Computed values

## YRu2AsP (space group I4mm, tetragonal)
PET-OMat-S (machine-learned potential) results
modulus of rigidity (Hill average): 72.85 GPa
Young's modulus (Voigt–Reuss–Hill average): 186.2 GPa
c11: 268.7 GPa
c12: 123.1 GPa
c13: 71.58 GPa
c33: 210.8 GPa

## Cu2SiSe3 (space group Cmc21)
PET-OMAD-S (machine-learned potential) results
modulus of rigidity (Hill average): 29.26 GPa
Young's modulus (Voigt–Reuss–Hill average): 77.19 GPa
Poisson's ratio (Voigt–Reuss–Hill average): 0.319
speed of sound (longitudinal, polycrystalline): 4.535 km s⁻¹
transverse sound velocity v_t of the polycrystalline aggregate: 2.338 km s⁻¹
Debye characteristic temperature from elastic data: 285.8 K

## MgTiN2 (space group R-3m, rhombohedral)
SevenNet-0 (machine-learned potential) results
modulus of rigidity (Hill average): 105.5 GPa
Young's modulus (Voigt–Reuss–Hill average): 264.3 GPa
c11: 347.4 GPa
c12: 101.5 GPa
c13: 92.47 GPa
c33: 337.2 GPa

## Ti2NiAl3 (space group R-3m, rhombohedral)
MACE-MPA-0 (machine-learned potential) results
modulus of rigidity (Hill average): 77.68 GPa
Young's modulus (Voigt–Reuss–Hill average): 194.2 GPa
c11: 228.6 GPa
c12: 68.77 GPa
c13: 82.34 GPa
c33: 244.8 GPa

## MnNi5Al (space group P4/mmm)
DFT-r2SCAN results
remark: not the ground state; doubtful
modulus of rigidity (Hill average): 51.51 GPa
Young's modulus (Voigt–Reuss–Hill average): 139.1 GPa
frequency of the highest optical mode at Γ in the computed cell: 406.4 cm-1
Poisson's ratio (Voigt–Reuss–Hill average): 0.350
speed of sound (longitudinal, polycrystalline): 5.498 km s⁻¹
transverse sound velocity v_t of the polycrystalline aggregate: 2.642 km s⁻¹

## Sr4PBiO (space group I4mm, tetragonal)
MACE-MPA-0+D3(BJ) (machine-learned potential) results
modulus of rigidity (Hill average): 25.36 GPa
Young's modulus (Voigt–Reuss–Hill average): 63.73 GPa
c11: 78.18 GPa
c12: 34.39 GPa
c13: 21.29 GPa
c33: 82.54 GPa

## InGa2Al3P6 (space group P3m1, trigonal)
GFN1-xTB (tight binding) results
modulus of rigidity (Hill average): 33.44 GPa
Young's modulus (Voigt–Reuss–Hill average): 86.68 GPa
c11: 117.2 GPa
c12: 52.95 GPa
c13: 37.47 GPa
c33: 147.6 GPa

## In4AlPAs4 (space group Imm2)
PET-OMAD-S (machine-learned potential) results
modulus of rigidity (Hill average): 26.98 GPa
Young's modulus (Voigt–Reuss–Hill average): 70.04 GPa
Poisson's ratio (Voigt–Reuss–Hill average): 0.298
empirical Vickers hardness estimate: 4.074 GPa
speed of sound (longitudinal, polycrystalline): 4.276 km s⁻¹
transverse sound velocity v_t of the polycrystalline aggregate: 2.294 km s⁻¹

## SrCrSi4O10 (space group P4/ncc)
DFT-PBEsol results
modulus of rigidity (Hill average): 37.01 GPa
Young's modulus (Voigt–Reuss–Hill average): 98.46 GPa
c11: 197.8 GPa
c12: 90.24 GPa
c13: 61.78 GPa
c33: 105.1 GPa

## Sc3RuIr2Al3 (space group P-62m)
PET-OMAD-S (machine-learned potential) results
modulus of rigidity (Hill average): 41.33 GPa
Young's modulus (Voigt–Reuss–Hill average): 112.4 GPa
c11: 201.4 GPa
c12: 135.8 GPa
c13: 105.8 GPa
c33: 143.0 GPa

## LiO2Br (space group Cmcm)
rev-vdW-DF2 results
modulus of rigidity (Hill average): 18.18 GPa
Young's modulus (Voigt–Reuss–Hill average): 45.74 GPa
Poisson's ratio (Voigt–Reuss–Hill average): 0.258

## Ba2AuO2I (space group R-3m, rhombohedral)
DFT-r2SCAN results
modulus of rigidity (Hill average): 14.22 GPa
Young's modulus (Voigt–Reuss–Hill average): 38.35 GPa
c11: 66.84 GPa
c12: 36.59 GPa
c13: 26.97 GPa

## Nb3Pt3Ge2Si (space group P-62m, hexagonal)
PET-OMat-S (machine-learned potential) results
modulus of rigidity (Hill average): 72.22 GPa
Young's modulus (Voigt–Reuss–Hill average): 193.4 GPa
Poisson's ratio (Voigt–Reuss–Hill average): 0.339
speed of sound (longitudinal, polycrystalline): 4.987 km s⁻¹
transverse sound velocity v_t of the polycrystalline aggregate: 2.462 km s⁻¹
Debye characteristic temperature from elastic data: 326.1 K

## Cu2TeBr6 (space group R-3, rhombohedral)
rev-vdW-DF2 results
modulus of rigidity (Hill average): 8.05 GPa
Young's modulus (Voigt–Reuss–Hill average): 20.88 GPa
c11: 39.08 GPa
c12: 16.26 GPa
c13: 7.89 GPa

## TlRbLa2O4 (space group P-6m2, hexagonal)
DFT-PBEsol results
modulus of rigidity (Hill average): 28.38 GPa
Young's modulus (Voigt–Reuss–Hill average): 75.63 GPa
c11: 152.3 GPa
c12: 71.55 GPa
c13: 38.87 GPa

## MnGeF6 (space group P-1, triclinic)
DFT-PBEsol results
modulus of rigidity (Hill average): 23.33 GPa
Young's modulus (Voigt–Reuss–Hill average): 49.52 GPa
frequency of the highest optical mode at Γ in the computed cell: 588.7 cm-1
maximum site-projected spin moment: 4.344 μ_B
Poisson's ratio (Voigt–Reuss–Hill average): 0.061
speed of sound (longitudinal, polycrystalline): 3.635 km s⁻¹